First-principles data

We ran r²SCAN with HSE06 band edges on a N-for-C substitution in boron carbide [Cm] (site 2a at 0.57 0 0.92) and found that its ε(-1/+1) − E_v is 2.72 eV and its E_c − ε(-1/+1) is 1.08 eV. We ran DFT-HSE06 on a Sn-for-Ga substitution paired with F in an interstitial position in IGZO [P2/m] (an ordered alloy) and found that its ε(0/+1) − E_v is 0.59 eV and its E_c − ε(0/+1) is 2.39 eV. When a P-for-Si substitution in orthorhombic copper zinc silicon sulfide is calculated with r²SCAN with HSE06 band edges, the ε(0/+1) − E_v is 1.49 eV, the E_c − ε(0/+1) is 1.18 eV, the ε(-1/0) − E_v is 1.71 eV and the E_c − ε(-1/0) is 0.96 eV. When P on S's site in 2H-SnS2 [P-3m1] is calculated with DFT-HSE06 (remark: further charges may be stable), the ε(+1/+3) − E_v is 1.08 eV, the E_c − ε(+1/+3) is 1.32 eV, the ε(-1/+1) − E_v is 1.17 eV and the E_c − ε(-1/+1) is 1.23 eV. We ran DFT-HSE06 on a S-for-O substitution paired with a Sn-for-Si substitution in quartz (silica) [P3_221] and found that its ε(0/+1) − E_v is 1.34 eV and its E_c − ε(0/+1) is 6.44 eV. We ran PBE0 on a B-for-Al substitution paired with a Ca-for-Al substitution in wurtzite aluminum nitride [P6_3mc] and found that its ε(0/+1) − E_v is 0.86 eV and its ε(-1/0) − E_v is 1.93 eV. We ran DFT-HSE06 on a Si-for-B substitution in Ga7BN8 [Cm] and found that its ε(0/+1) − E_v is 3.40 eV and its E_c − ε(0/+1) is 0.03 eV. We ran DFT-HSE06 on O vacancy in delafossite AgScO2 [R-3m] (remark: further charges may be stable) and found that its ε(+1/+2) − E_v is 1.02 eV, its E_c − ε(+1/+2) is 2.49 eV, its ε(0/+1) − E_v is 1.70 eV and its E_c − ε(0/+1) is 1.81 eV. We ran r²SCAN+rVV10 with HSE06 band edges on an Al-for-Mg substitution in Mg2CdSeS2 [Cmc2_1] and found that its ε(0/+1) − E_v is 3.38 eV and its E_c − ε(0/+1) is 0.06 eV. When an Al-for-Be substitution in BeCdSi2P4 [I-4] is calculated with DD-RSH-CAM, the ε(0/+1) − E_v is 2.05 eV and the E_c − ε(0/+1) is 0.04 eV. We ran DFT-HSE06 on F vacancy in BaWTeO5F2 [P21/c] (site 4e at 0.42 0.03 0.6) (remark: further charges may be stable) and found that its ε(0/+1) − E_v is 3.82 eV and its E_c − ε(0/+1) is 0.72 eV. When an O-for-As substitution in SrCaMgSbAs [Cmc2_1] is calculated with DFT-HSE06, the ε(0/+1) − E_v is 1.18 eV, the E_c − ε(0/+1) is 0.38 eV, the ε(-1/0) − E_v is 1.35 eV and the E_c − ε(-1/0) is 0.21 eV.